Computed values

Formula & System & Theory & Remark & E$_a$(from adsorbed state, 250 °C) in the Arrhenius rate law [eV] & log10(ν / s⁻¹) of the reaction out of the adsorbed state at 250 °C & log k (base 10, k in s⁻¹) for the surface reaction from the adsorbed state at 250 °C & Common logarithm of the rate coefficient for the reverse process (per second) at 250 °C & Base-10 logarithm of the per-site forward rate in s⁻¹ at 250 °C, assuming no reverse reaction \\
\hline
SiO$_2$ (amorphous, dried, strained exposed Si, 1.4 free OH/nm²) & reaction O-H* + Ru(tmm)(CO)3 → O-Ru(CO)3(tmm·H)* (Ru(tmm)(CO)3 = tricarbonyl(trimethylenemethane)ruthenium) at a full inhibitor layer of aniline (bound by aniline → C6H6N* + H*; 1.4 per nm²), 1.45 nm² supercell, gas pressure 10 Pa & transition-state theory on r2SCAN+rVV10 & not checked against measurements; a higher saddle may lie on the way; an unconfirmed saddle; one patch of a glass that a learned potential made; the slab has a lower form; with estimated vibrations & 1.12 & 12.4 & 1.6 & 2.4 & -6.4 \\